Calculated properties

1. amorphous oxide of In and Ga in the atomic ratio 2:1, O atom (bonded to 2 In and 2 Ga at 1.82 to 2.53 Å), no defects, quench #6: r2SCAN (remark: such values missed their lab check; a learned potential made the glass) quadrupole coupling C_Q of ¹⁷O -3.09 MHz, field-gradient asymmetry η 0.40
2. amorphous oxide of In and Zn in the atomic ratio 1:5, Zn atom (bonded to 4 O; 1.98 Å from the defect) at an O vacancy (charge 0; the missing O was bonded to 2 In and 2 Zn; nearest metals In at 1.5 Å, Zn at 2.0 Å, In at 2.5 Å, Zn at 2.5 Å and Zn at 3.3 Å): r2SCAN (remark: not checked against measurements; a learned potential made the glass; includes a lasting rearrangement of the glass; with the core hole its sign may differ) initial-state Zn 1s binding-energy shift (relative to its element's mean in the defect-free film) 0.37 eV, initial-state Zn 1s binding-energy shift (relative to the same atom without the defect) 0.41 eV